Calculated properties

## ordered Ba0.5Sr0.5RuO3 (Amm2)
DFT (PBEsol) results
D(E) averaged from about 0.2 eV below to about 0.2 eV above EF: 0.608 states/eV per atom

## AgInPCl (P-6m2), at 4 GPa
SCAN results
D(E) averaged from about 0.2 eV below to about 0.2 eV above EF: 0.430 states/eV per atom
average electron speed at the Fermi level: 5.808 10⁵ m/s

## EuGe2-type calcium disilicide, -2.25% biaxial strain in (11-20), no Poisson relaxation
DFT-LDA results
D(E) averaged from about 0.2 eV below to about 0.2 eV above EF: 0.189 states/eV per atom
average electron speed at the Fermi level: 6.661 10⁵ m/s
mean in-plane stress σ∥ (positive = tensile): -3.776 GPa

## Si3CGe2 (P3m1), (0001) in-plane biaxial strain of +3%
SCAN results
D(E) averaged from about 0.2 eV below to about 0.2 eV above EF: 0.067 states/eV per atom
strain energy: 20.40 meV atom⁻¹
mean in-plane stress σ∥ (positive = tensile): 6.013 GPa

## TiFeAs (P-62m)
r2SCAN meta-GGA results
D(E) averaged from about 0.2 eV below to about 0.2 eV above EF: 0.476 states/eV per atom
spin polarization around the Fermi energy: 13.21 %
highest spin magnetic moment among all atomic sites: 1.906 μ_B

## Ti2CuAl (P4/mmm), on the lattice of Pt2CuAl
DFT (PBE) results
D(E) averaged from about 0.2 eV below to about 0.2 eV above EF: 1.129 states/eV per atom
average electron speed at the Fermi level: 2.349 10⁵ m/s
direction-averaged Drude plasma frequency: 3.740 eV
ωp (basal plane): 4.041 eV
Drude plasma energy ħω_p along the c axis: 3.050 eV
⟨ρλ⟩ (orientational average): 10.14 10⁻¹⁶ Ω m²

## Ta2NbW3 (Cmmm), (001) in-plane biaxial strain of +1%
DFT (PBEsol) results
D(E) averaged from about 0.2 eV below to about 0.2 eV above EF: 0.699 states/eV per atom
strain energy: 3.557 meV atom⁻¹
mean in-plane stress σ∥ (positive = tensile): 3.490 GPa

## Ni2AuSn (P4/mmm), (001) in-plane biaxial strain of +1.2%
DFT (PBE) results
D(E) averaged from about 0.2 eV below to about 0.2 eV above EF: 0.581 states/eV per atom
average electron speed at the Fermi level: 3.814 10⁵ m/s
strain energy: 1.164 meV atom⁻¹
mean in-plane stress σ∥ (positive = tensile): 0.947 GPa

## tin (Pm-3m)
DFT (PBEsol) results
remark: doubtful
D(E) averaged from about 0.2 eV below to about 0.2 eV above EF: 0.572 states/eV per atom
average electron speed at the Fermi level: 13.47 10⁵ m/s

## γ-iron
DFT (PBE) results
remark: not the ground state
D(E) averaged from about 0.2 eV below to about 0.2 eV above EF: 1.478 states/eV per atom
average electron speed at the Fermi level: 3.755 10⁵ m/s
spin polarization around the Fermi energy: 15.23 %
isotropic shear modulus μ (Hill approximation): 139.2 GPa
E_Hill: 342.2 GPa
stiffness matrix element C11: 334.8 GPa
experimental value: Young's modulus 120 GPa (austenite (fcc), 1185 K, dynamic technique), C11 154 GPa (γ (fcc), single crystal, 1428 K, adiabatic, approximate); Fe (Im-3m): shear modulus 81.6 GPa (293 K, soft)

## tantalum diselenide, free-standing 2D crystal, constrained to the MoSe2 lattice
rev-vdW-DF2 results
D(E) averaged from about 0.2 eV below to about 0.2 eV above EF: 0.902 states/eV per atom

## TaMo2CrN4 (P3m1)
r2SCAN meta-GGA results
remark: doubtful
D(E) averaged from about 0.2 eV below to about 0.2 eV above EF: 0.397 states/eV per atom

## HNiO2 (Cmcm)
DFT (PBEsol) results
D(E) averaged from about 0.2 eV below to about 0.2 eV above EF: 0.315 states/eV per atom

## Ni3Zn3GaSb (Amm2), +2.4% biaxial strain in (001), no Poisson relaxation
LAK results
D(E) averaged from about 0.2 eV below to about 0.2 eV above EF: 0.395 states/eV per atom

## NbAsF (Cmmm)
DFT-LDA results
D(E) averaged from about 0.2 eV below to about 0.2 eV above EF: 0.579 states/eV per atom

## TaVS5 (Pm), external pressure of 2.5 GPa
DFT (PBEsol) results
D(E) averaged from about 0.2 eV below to about 0.2 eV above EF: 0.452 states/eV per atom